DFT results

When a (010)-oriented surface of Sc2HfSe4 (Cmmm) is calculated with DFT (r2SCAN), the surface energy is 0.5 J/m2.
We ran DFT (r2SCAN) on Ac2ZnO2 (I4/mmm) and found that its shear modulus is 19 GPa and its Young's modulus is 51 GPa.
When As2TeSe2 (C2/m) is calculated with AMSET without the carriers' screening of phonons (r2SCAN's bands fitted to HSE06's, with spin-orbit coupling), the share of polar phonons in the pure crystal's scattering of holes at 600 K is 92 %, the ratio of the best axis's peak power factor with holes at 600 K by AMSET to the worst axis's at that doping is 2.1, the peak power factor with holes at 600 K by AMSET along the best axis is 12.8 μW/(cm K²), the conductivity with 10¹⁹ holes per cm³ at 600 K by AMSET is 15 S/cm and the mobility with 10¹⁹ holes per cm³ at 600 K by AMSET is 9 cm²/(V s).
When Ba2Zn2Sb2O (P6_3/mmc) is calculated with r2SCAN+rVV10, the magnetic moment is 0.0 μB/atom.
When In2V2O7 (C2/m) is calculated with HSE06, on the structure from r2SCAN+U, the electronic permittivity is 7.98.
We ran DFT (r2SCAN) on CdAl4O7 (C2/c) and found that its density is 3.78 g/cm³, its energy above competing phases is 20 meV/atom and its cohesive energy is 5.89 eV/atom.
We ran DFT (r2SCAN) on CuCrSe2 (R3m) and found that its density is 5.95 g/cm³, its energy above competing phases is 37 meV/atom and its cohesive energy is 3.69 eV/atom.
We ran r2SCAN with the gap of HSE06, with independent particles on Ra2La2O5 (Cmce) and found that its highest principal long-wave refractive index is 2.08 and its energy of the single oscillator that stands for its dispersion is 9.1 eV.